DFT results

crystal, space group, system, functional, remark, result
CuC5N3H4S, P2_1, pressurized to 6 GPa, PBE+D3(BJ), doubtful, CBM effective mass 2.37 mₑ
Na2NiO2F, P-3m1, -, PBE+U, -, V/N 11.0 Å³/atom